* tetragonal NbHf$_{5}$B$_{4}$ [P4/m]: SCAN N(E) within ~0.4 eV of E$_{F}$ 0.706 states/eV per atom
* monoclinic GaSc$_{7}$N$_{8}$ [C2/m], neutral vacant nitrogen site (site 3 of 4), 32-atom supercell, elemental reference states: GGA-PBEsol E$_{f}$ 3.64 eV
* pyrite-type SiN$_{2}$, substitutional silver impurity at the silicon site, 1/16 substitution: SOGGA total spin moment per cell 0.999 Bohr magnetons, largest atomic spin magnetic moment 0.294 Bohr magnetons
* tetragonal GaZn$_{2}$BaP [I4mm], neutral gallium on the zinc site, 25 atoms per supercell: r²SCAN N(E) within ~0.4 eV of E$_{F}$ 0.178 states/eV per atom
* Y3NiSn5 [P-62m], (10-10) surface, 13.3 Å film: HSE workfunction 3.29 eV
* Sc6Se2S3 [C2/m], (010) surface, 11.0 Å film: GGA-PBEsol workfunction 3.35 eV
* YGa3 [R-3m], (0001) surface, 9.2 Å film: r²SCAN surface formation energy 1.07 J/m²
* monoclinic Ga$_{2}$InP$_{3}$(100) slab [C2], t$_{film}$ = 5.9 Å: GGA-PBEsol surface formation energy 0.85 J/m²
* tetragonal CaSrSe$_{4}$ [P4/nbm]: SevenNet-l3i5 (machine-learned potential) bulk modulus 39 GPa
* monoclinic Nb$_{3}$Ti$_{5}$C$_{4}$ [Cm], neutral boron at an interstitial site, 24 atoms per supercell: HSE N(E) within ~0.4 eV of E$_{F}$ 0.380 states/eV per atom
* trigonal Mo$_{2}$VCsO$_{8}$ [P$\bar{3}$], substitutional niobium impurity at the molybdenum site, 1/6 substitution: r²SCAN (remark: doubtful: the run may have ended in a false, metastable or unconverged electronic or spin state) substitution energy E$_{sub}$ -1.94 eV
* orthorhombic In$_{2}$Ni [Fddd]: PET-OMat-S (machine-learned potential) heat of formation -0.13 eV per atom
* BaSr3Mg2S4Br4 [Amm2]: PET-MAD-S 1.6 (machine-learned potential) frequency of the highest optical mode at Γ in the computed cell 393.1 cm-1
* monoclinic Bi$_{3}$In$_{4}$Au$_{4}$Sb [Cm]: HSE N(E) within ~0.4 eV of E$_{F}$ 0.360 states/eV per atom
* trigonal RbGeSbBr$_{6}$ [P312], neutral lithium at an interstitial site, 27-atom supercell, elemental reference states: MS1 (remark: doubtful: it includes the strain energy of another functional's geometry) E$_{f}$ -0.53 eV
* monoclinic InZnAgTe$_{3}$(010) slab [Cm], t$_{film}$ = 8.9 Å: GGA-PBEsol EA 3.89 eV
* trigonal W$_{3}$V$_{2}$C$_{2}$N$_{3}$ [P3m1], substitutional antimony impurity at the tungsten site (site 3 of 3), 1/12 substitution: r²SCAN substitution energy E$_{sub}$ 6.19 eV
* tetragonal GaCoV$_{2}$ [P4/mmm], neutral cobalt on the gallium site, 32 atoms per supercell: r²SCAN N(E) within ~0.4 eV of E$_{F}$ 0.988 states/eV per atom
* orthorhombic TiHfO$_{4}$ [Pnc2], neutral titanium self-interstitial, 24 atoms per supercell: LDA (remark: doubtful) total spin moment per cell 0.399 Bohr magnetons, largest atomic spin magnetic moment 0.172 Bohr magnetons
* CaMgF4 [I41md]: PBEsol+D3(BJ) (remark: doubtful: it includes the strain energy of another functional's geometry) ΔE$_{mix}$ vs. P42/mnm MgF$_{2}$ and P42/mnm CaF$_{2}$ 31.78 meV/atom
* monoclinic HgCu$_{2}$SiSSe$_{3}$ [Cm]: r²SCAN harmonic mean of the directional hole effective masses 0.266 mₑ
* tetragonal SnIn$_{2}$ZnSb$_{4}$(100) slab [I$\bar{4}$2m], t$_{film}$ = 12.8 Å: HSE EA 4.33 eV
* tetragonal AgTi$_{2}$ [I4/mmm], substitutional silicon impurity at the titanium site, 1/18 substitution: HSE substitution energy E$_{sub}$ -0.57 eV
* tetragonal PdTa [P4/nmm], substitutional yttrium impurity at the palladium site, 1/16 substitution: GGA-PBEsol N(E) within ~0.4 eV of E$_{F}$ 0.705 states/eV per atom
* monoclinic AgMgCsSe$_{2}$ [C2/m], neutral vacant magnesium site, 30 atoms per supercell: r²SCAN average nearest-neighbor outward relaxation at the defect site -0.232 Å, greatest distance moved by any host atom 1.129 Å
* tetragonal AuNaC$_{2}$(110) slab [P4/mmm], t$_{film}$ = 13.1 Å: r²SCAN+D3(BJ) surface formation energy 0.34 J/m²
* rhombohedral In$_{3}$Te$_{4}$ [R$\bar{3}$m]: LDA N(E) within ~0.4 eV of E$_{F}$ 0.282 states/eV per atom
* Ni3Bi2Se2 [C2/m], Pd substituting for Ni (site 1 of 3), 1 in 12: HSE N(E) within ~0.4 eV of E$_{F}$ 0.231 states/eV per atom
* rhombohedral TlLuPo$_{2}$(11$\bar{2}$0) slab [R$\bar{3}$m], t$_{film}$ = 8.8 Å: r²SCAN EA 3.30 eV
* orthorhombic In$_{12}$NiCo$_{3}$ [Amm2]: GGA-PBEsol average volume per atom 20.2 A^3/atom
* hexagonal Cu$_{6}$La$_{2}$Sr [P6/mmm]: r²SCAN+SOC (remark: doubtful: it includes the strain energy of another functional's geometry) heat of formation -0.13 eV per atom
* hexagonal FeNbB$_{4}$ [P6/mmm], substitutional ruthenium impurity at the iron site, 1/4 substitution: MACE-MPA-0 (machine-learned potential) (remark: doubtful: it relaxed to a cell whose proportions differ from the given one's by over 8%) substitution energy E$_{sub}$ 0.43 eV